Computed values

formula & space group & system & functional & result \\
\hline
Sn$_{2}$Y & Cmcm, #63 & spin-orbit: if heavy & the Boltzmann equation for a metal (on r2SCAN's electron-phonon coupling, with PBEsol's spin-orbit correction) & phonon-limited resistivity at 300 K in r2SCAN, with any correction for spin-orbit coupling 22.47 μΩ cm; phonon-limited resistivity at 300 K along the best direction 16.11 μΩ cm; ratio of the highest to the lowest resistivity by direction 2.08; mean free path of electrons at 300 K in r2SCAN, with any correction for spin-orbit coupling 7.8 nm; Drude lifetime of the electrons at 300 K in r2SCAN, with any correction for spin-orbit coupling 9.1 fs; resistivity at 300 K of a square wire 8 nm wide in r2SCAN, with any correction for spin-orbit coupling 30.4 μΩ cm \\
TlSbSe2 & P21/m & - & r2SCAN+rVV10 & density 7.14 g/cm³; energy above competing phases -22 meV/atom; cohesive energy 3.01 eV/atom \\